Simulation summary

| compound | method | interatomic distance from arsenic to the oxygen atom of the leaving ligand in the reactant [Å] | total Wiberg-Mayer bond order to the leaving ligand | reciprocal of the compliance constant of the bond that breaks [N/m] | q_Bader(leaving ligand) in the reactant [e] | non-ZPE-corrected dissociation energy to fragments in their unrelaxed geometries [kJ/mol] |
|---|---|---|---|---|---|---|
| gas-phase reaction AsMe2(OSiMe3) → AsMe2 + OSiMe3 | PBE0-D3(BJ) | 1.798 | 0.79 | 330 | -0.62 | 363 |